The reaction Sr-O + H2O → Sr-OH + H-O of one molecule with one Sr-O bond in SrTiO3 glass (at one 2.59 Å bond picked as typical, with the attacked Sr bonded to 7 O, and the leaving O to 1 Ti and 3 Sr at angles of 89°, 97° and 110° to the bond, with the molecule beside it, before it reacts) was studied in r2SCAN+rVV10 (remark: a learned potential made the glass; other bonds change too), where its leaving-group distance d(Sr–O_lg) at the attacked Sr equals 4.18 Å, its Sr(attacked)–O(molecule) distance equals 2.49 Å, its d(O_molecule–H_transferred) equals 1.01 Å and its interatomic distance between the departing O and the migrating H equals 3.66 Å.